First-principles data

r²SCAN+U predicts that monoclinic Co1 O6 U2 (C2/c, #15) has a computed E$_{g}$ of 0.5 eV.

HSE06 predicts that tetragonal Ac2 Mg1 O4 (I4/mmm, #139) has a magnetization M of 0.0 μB per atom.

r²SCAN+rVV10 predicts that monoclinic Ac1 Hg1 N1 (C2/m, #12) has a formation enthalpy of -0.8 eV/atom.

r²SCAN+rVV10 gives tetragonal Bi1 Cs1 Te4 (P4/nbm, #125) a formation enthalpy of -0.5 eV/atom.

r2SCAN gives RbMnSe2 (I-4m2) a Se-p fraction of N(E$_{F}$) of 76 %.

r²SCAN+D4 predicts that monoclinic C$_{6}$H$_{6}$NBr$_{3}$ (P2$_{1}$/m, #11) has a ρ of 2.48 g/cm3 and an energy relative to competing phases of 183 meV atom⁻¹.

PBE gives orthorhombic B6 C3 Nb7 (Cmmm, #65) a ρ of 7.36 g/cm3, an energy relative to competing phases of -11 meV atom⁻¹, an E$_{coh}$ of 7.59 eV/atom and a total density of states (TDOS) at E$_{F}$ of 0.21 per eV per atom.

HSE06 predicts that trigonal Hf1 N1 Na1 O1 (P3m1, #156) has a computed min. direct gap of 5.05 eV.

r2SCAN predicts that hexagonal Be3 Co2 Gd1 (P6/mmm, #191) has a magnetization M of 0.0 μB per atom.

r²SCAN+D3 predicts that monoclinic Br3 H3 N1 P1 (Cm, #8) has a formation enthalpy of -0.4 eV/atom.

r²SCAN+U predicts that orthorhombic Cr1 In1 O3 (Pnma, #62) has a magnetization M of 0.0 μB per atom.

the RPA on formation and cohesion (on PBEsol's orbitals) predicts that orthorhombic Bi1 Li2 Rb1 (Pmmn, #59) has a cohesive energy in the random-phase approximation of 2.14 eV/atom and a RPA-calculated E$_{form}$ of -0.59 eV/atom.

PBE gives tetragonal Fe1 Ni1 Y1 (P4/nmm, #129) a formation enthalpy of 0.0 eV/atom.

r²SCAN+rVV10 predicts that rhombohedral Ag2 Ba3 C6 S4 (R-3m, #166) has an atomic volume of 20 Å^3/atom.

r²SCAN+rVV10 gives monoclinic Ba2 Be1 Bi1 N1 (P2$_{1}$/m, #11) (NM calculation) a ρ of 4.93 g/cm3 and an E$_{coh}$ of 4.13 eV/atom.

r²SCAN+U gives tetragonal Ba11 O13 V1 (P4/mmm, #123) a magnetization M of 0.0 μB per atom.

r²SCAN+U predicts that LiFe2(PO4)2 (Cm) has an atomic volume of 10 Å^3/atom.

G0W0 from r²SCAN (with r²SCAN's spin-orbit coupling added) gives trigonal F6 Mg1 Pb2 (P-3, #147) a computed min. direct gap (G0W0, incl. SOC) of 7.17 eV and a computed direct QP gap minus fundamental QP gap (G_0W_0, SOC included) of 0.19 eV.

r2SCAN gives rhombohedral Bi5 In4 Pb1 (R3m, #160) (NM calculation) a formation enthalpy of 0.0 eV/atom.

r2SCAN predicts that WRhB (Cmcm) (no spin) has a modulus of rigidity of 140 GPa and a modulus of elasticity in tension of 365 GPa.

r²SCAN+rVV10 predicts that tetragonal Ag1 F4 Li1 (I4/mcm, #140) has a ρ of 4.62 g/cm3, an energy relative to competing phases of 29 meV atom⁻¹ and an E$_{coh}$ of 3.27 eV/atom.

r²SCAN+rVV10 predicts that monoclinic Br1 F1 Pd1 (P2$_{1}$, #4) has a computed E$_{g}$ of 0.7 eV.

r2SCAN predicts that KAg3Se2 (C2/m) has a magnetization M of 0.0 μB per atom.

DD-r²SCANH with spin-orbit coupling predicts that Pb3TeO6 (C2/m) has an excess of the smallest direct bandgap over the fundamental bandgap at the DD-r2SCANH level of 0.14 eV.

r²SCAN+rVV10 gives orthorhombic Co2 S4 Zn1 (Pmn2$_{1}$, #31) a computed E$_{g}$ of 0.0 eV.

HSE06 gives monoclinic S1 Se2 Ti1 (P2$_{1}$/m, #11) a computed E$_{g}$ of 0.6 eV.

r²SCAN+U gives cubic quadruple perovskite PrMn$_{7}$O$_{12}$ an atomic volume of 10 Å^3/atom.

r²SCAN+U, at 300 K with vibrations gives cubic B1 Na1 Ni1 O3 (P2$_{1}$3, #198) a mean atomic volume at T = 300 K including lattice vibrations from r2SCAN with a Hubbard U correction of 11.42 Å^3/atom.

r2SCAN gives orthorhombic Pd3 Rb2 Te4 (Fmmm, #69) a formation enthalpy of -0.7 eV/atom.

r2SCAN predicts that tetragonal B4 Co2 Ta1 (P-4m2, #115) has a magnetization M of 0.0 μB per atom.

Measurements on Al1 Li3 P2 (orthorhombic, Cmce) find a band gap of 2.75 eV (approximate value). HSE06 predicts that orthorhombic Al1 Li3 P2 (Ibam, #72) has a computed E$_{g}$ of 2.4 eV.

PBE predicts that tetragonal Cu1 Gd2 Sc1 (I4/mmm, #139) has a maximum local magnetic moment of 7.24 μB, a volume magnetization μ$_{0M}$ of 0.00 T, a magnitude of the spin polarization at the Fermi level of 0.0 % and an energetic preference for ferromagnetism over the lowest-lying alternative ordering of -24 meV per magnetic atom.